First-principles data

formula  symmetry  case  functional  calculated VBM–CBM gap [eV]
MgY2Se4  Fd-3m  -  PBE0  2.92
hexagonal GaNaSSe  P-6m2  -  PBE+D3(BJ)  0.00
trigonal S4SnTi  P3m1  -  GGA-PBE  0.47
SnSe  -  sheet, on the lattice of GeSe  GGA-PBEsol  0.88
tetragonal AuCl4Li3  I4/mmm  -  GGA-PBE  0.00
SSn  -  2D sheet  HSE06 hybrid DFT  1.90
orthorhombic Pd3Rb2Se4  Fddd  -  DFT-LDA  0.80
InS  -  2D sheet  r2SCAN meta-GGA  2.43
orthorhombic Al2GaN6Sc3  Amm2  -  vdW-DF-cx  1.53
K2NaAsCl6  Fm-3m  at 1 GPa  GW (G0W0 from PBE)  4.91
monoclinic AgP2Se6V  C2  -  PBE+D3(BJ)  0.00
monoclinic I3P3Sb4  Pm  P = 2 GPa  WC  0.00